First-principles data

formula; space group; system; method; remark; result
Ba2InMoO6; I4/mmm; -; r2SCAN+U; -; "hydrostatic pressure coefficient of the energy gap -7.3 meV/GPa; computed band gap volume deformation potential 1.13 eV; computed change in the smallest direct energy gap per unit volumetric strain 1.12 eV; d ln μ/d ln V of the magnetic moment μ 0.35; hydrostatic bulk modulus 155 GPa"
RaFeRuO6; P312; -; r2SCAN+U; -; total magnetic moment per atom 0.00 μB per atom
barium stannate; C2/c; -; DFT (r2SCAN); -; "average net Bader charge per Ba atom 1.59 e; average net Bader charge per Sn atom 2.48 e; average net Bader charge per O atom -1.36 e"
Ba3Ru(CN)3; P63/m; ruthenium-99 Mössbauer spectra; DFT (r2SCAN); -; "isomer shift at Ru nuclei with respect to a metallic Ru absorber -0.04 mm/s; quadrupolar coupling constant at the Ru nucleus 2.10 mm/s; EFG tensor eigenvalue Vzz for Ru 27.1 ×10²¹ V/m²; ηQ(Ru) 0.00"
barium uranate(IV); Imma; -; hybrid DFT (HSE06); -; computed minimum direct energy gap 2.74 eV
Rb2GdDyO4; P-3m1; -; hybrid DFT (HSE06); 4f levels left out; computed band gap 5.19 eV
ordered Hf0.5Zr0.5Al; P4/mmm; -; DFT (r2SCAN); -; resistivity–mean free path product along the worst axis 12.0 ×10⁻¹⁶ Ω m²
Ca2MgMn2O8·2H2O; P-1; -; r2SCAN+U; -; "electron effective mass along an axis tilted 11 degrees from [1−10] 2.3 m0; electron effective mass along an axis tilted 14 degrees from [110] 4.7 m0; electron effective mass me* at 3° from the (001) normal 8.7 m0"